According to DFT-HSE06, nitrogen incorporated on the sulfur sublattice in ordered ZnSe0.25S0.75 in R3m (3a (0, 0, 0.56)) has an acceptor level (-/0) above E_v of 0.13 eV and an acceptor level (-/0) below E_c of 2.59 eV.